At the GGA-PBE level, Sc3YN (space group No. 221) shows an average volume per atom of 20.1 Å3/atom.